compound & space group & case & functional & remark & result \\
\hline
Mo3Si (molybdenum silicide) & Pm-3n & randomly distributed Mo vacancies, 12.0 per 100 lattice sites, or 16% of the Mo sites, atoms at rest, averaged over directions & LDA + Kubo-Greenwood on PBEsol geometries & not checked against measurements & residual resistivity ρ0 131 uOhm cm; specific residual resistivity of the defects ρ0/c 11 μΩ cm per % of sites \\
amorphous In-Ga-Zn-O (In:Ga:Zn = 1:1:2) & - & O atom (bonded to 2 In, 1 Ga and 1 Zn; 3.35 Å from the defect) at an O vacancy (charge 0; the missing O was bonded to 2 In and 2 Zn; nearest metals Zn at 1.7 Å, In at 1.7 Å, In at 2.3 Å, Zn at 3.0 Å and Ga at 3.5 Å) & HSE06 on r2SCAN geometries & such values missed their lab check; a learned potential made the glass; the structure isn't a minimum in HSE06 & ¹⁷O C_Q -1.78 MHz \\